Computed values

clean Ir(111), surface Ir atom (bonded to 9 Ir, and to O of the adsorbate; 0.1 Å above the adsorbate-free surface's top heavy atom; one of 3 alike) beside intact adsorbed Ti(OiPr)4, coverage 0.63 per nm² by r2SCAN ΔSCF on r2SCAN+rVV10 geometries (remark: its lab check passed, but had no case like this) → Ir 4f7/2 core-level binding energy relative to E_F (calibrated against one experimental peak) 60.64 eV, Ir 4f7/2 chemical shift referenced to the substrate's own Ir 4f7/2 line -0.17 eV, initial-state contribution to the Ir 4f7/2 core-level shift relative to the substrate peak -0.21 eV, screening component of the substrate-referenced iridium 4f7/2 binding-energy shift 0.04 eV